Calculated properties

[WC] tetragonal SiS2 [I-42d], Rh substituting for Si, 1 in 8: total spin moment m_s of the cell = 1 Bohr magnetons, largest local spin magnetic moment μ_spin = 0.423 Bohr magnetons
[r2SCAN+D3(BJ)-ATM] vanadium oxide (VO3) [C2/m]: largest local spin magnetic moment μ_spin = 0.654 Bohr magnetons
[DFT-HSE06] zirconium copper antimonide (Zr5CuSb3) [P63/mcm], gold dopant on a copper site (AuCu), 1 in 4: energy of substitution = -0.5 eV
[r2SCAN+D4] beryllium zinc oxide (BeZn3O4) [Pmn21], gallium dopant on a zinc site (GaZn) (site 2 of 2), 1 in 12: energy of substitution = 0.6 eV
[DFT-PBEsol] niobium silicide (Nb3Si2) [P4/mbm], cadmium dopant on a niobium site (CdNb) (4-fold site), 1 in 18: electronic DOS in a window of about ±0.4 eV centered on the Fermi energy = 0.510 states/eV per atom
[DFT-r2SCAN] Zn3SSeTe(100) [Imm2], 4.0 Å film: computed band gap = 2.4 eV
[HSE06+D3] In2Ga2Se3Te [Pm], sheet, 2 layers (remark: doubtful): E_vac − E_VBM = 5.8 eV
[DFT-r2SCAN] Mg2Ga2Al3 [C2/m], (110) surface, 11.2 Å film: mean nearest-neighbour (NN) spacing = 2.609 Å, z_max − z_min of the slab's atomic positions = 9.736 Å, minimum interatomic distance = 2.469 Å
[DFT (LDA)] CaCu2GeSe4 [I-42m] (remark: doubtful: it includes the strain energy of another functional's geometry): formation energy = -0.6 eV atom⁻¹
[DFT-PBEsol] MgZn7S5Se3 [Cm], neutral vacant sulfur site (VS) (site 5 of 5), 32-atom cell: computed maximum bandgap in the neighbourhood of the Fermi energy = 1.535 eV, computed highest occupied to lowest unoccupied eigenvalue gap = 1.535 eV
[HSE12] FeBi2 intermetallic [I4/mcm], (101) surface, 10.9 Å film: electronic DOS in a window of about ±0.2 eV centered on the Fermi energy = 0.277 states/eV per atom, near-E_F spin polarization = 25.74 %
[r2SCAN+rVV10+SOC] Ta5Al3 intermetallic [Fmmm], hafnium dopant on a tantalum site (HfTa) (14-fold site), 1 in 20 (remark: doubtful: it includes the strain energy of another functional's geometry): energy of substitution = 0.3 eV
[PBEsol+SOC] CoPd intermetallic, (0001) film, about 8 Å thick ({111} on the underlying cubic axes), with Ag for the outermost Pd: electron work function = 4.7 eV
[TM] Hg2Zn5S6Se [P1]: computed maximum bandgap in the neighbourhood of the Fermi energy = 0.930 eV, computed highest occupied to lowest unoccupied eigenvalue gap = 0.930 eV
[DFT-PBEsol] tetragonal MnRh2Sb(100), 8.2 Å film: total magnetic moment per atom = 1.1 Bohr magnetons per atom
[DFT-r2SCAN] barium scandium tungsten oxide (Ba3Sc2WO9) [P-3m1], neutral hydrogen interstitial defect (H_i), 30-atom cell: max. displacement of host atoms = 0.203 Å
[SOGGA11] BaPdGa6 [P4/mmm], neutral Ga-on-Pd antisite, 32-atom cell: electronic DOS in a window of about ±0.4 eV centered on the Fermi energy = 0.286 states/eV per atom
[DD-RSH-CAM] calcium aluminum oxide (Ca4Al6O13) [I-43m]: computed maximum bandgap in the neighbourhood of the Fermi energy = 7.976 eV, computed highest occupied to lowest unoccupied eigenvalue gap = 7.976 eV
[PET-MAD-S 1.6 (machine-learned potential)] LiSbS(010) [P21/m], 10.9 Å film (remark: doubtful: the cells may differ in a second way, such as a distortion that only some of them made, so their differences needn't come from the stated change): surface formation energy = 0.5 J/m^2
[DFT-r2SCAN] copper cadmium indium oxide (CuCd6InO8) [P-42m], sodium dopant on a cadmium site (NaCd) (site 3 of 3), 1 in 12: electronic DOS in a window of about ±0.4 eV centered on the Fermi energy = 0.121 states/eV per atom, near-E_F spin polarization = -66.04 %, total spin moment m_s of the cell = 1.774 Bohr magnetons, largest local spin magnetic moment μ_spin = 0.603 Bohr magnetons
[vdW-DF3-opt1] calcium lanthanum palladium germanide (CaLaPd4Ge2) [P-6m2]: computed band gap = 0.0 eV
[DFT-HSE06] SrZnOTe(11-20) [P63mc], 10.4 Å film: E_vac − E_VBM = 5.1 eV
[vdW-DF-cx] copper tin antimonide (CuSn2Sb3) [Cc]: electronic DOS in a window of about ±0.4 eV centered on the Fermi energy = 0.176 states/eV per atom
[DFT (LDA)] YNiP2 [I-4m2], (100) surface, 3.8 Å film: computed band gap = 0.0 eV
[r2SCAN+rVV10] Bi3GaS3Te2Se [Pm]: mean bond length at the Te site for 3-fold coordination = 3.002 Å, mean bond length at the Se site for 3-fold coordination = 2.721 Å
[DFT (LDA)] magnesium cadmium zinc sulfide (MgCdZnS3) [P63mc], (10-10) surface, 3.4 Å film: E_vac − E_VBM = 4.9 eV
[DFT-PBEsol] Ca6CoNiMn2O12 [R32] (remark: not the ground state): formation energy = -2.4 eV atom⁻¹
[DFT-PBEsol] iron carbide (Fe3C) [Pnma]: total magnetic moment per atom = 1.2 Bohr magnetons per atom; vs measured: saturation moment per atom 1.2 μB (cementite, 291 K, average per Fe atom at 18 C)
[r2SCAN+rVV10] LaScGa6 intermetallic [P4/mmm], zinc dopant on a gallium site (ZnGa) (next to 8 Ga, 2 La and 2 Sc), 1 in 24: electronic DOS in a window of about ±0.4 eV centered on the Fermi energy = 0.424 states/eV per atom
[optB88-vdW] AuPd2InSn2 [P-3m1], (10-10) surface, 15.9 Å film: electronic DOS in a window of about ±0.2 eV centered on the Fermi energy = 0.481 states/eV per atom
[DFT-HSE06] Zr2S3 [P-31c], neutral Zr interstitial, 40-atom cell, Zr-rich (remark: doubtful: it includes the strain energy of another functional's geometry): formation energy E_f = -0.6 eV
[DFT (LDA)] ScGeTe3 [P21/m]: electronic DOS in a window of about ±0.2 eV centered on the Fermi energy = 0.438 states/eV per atom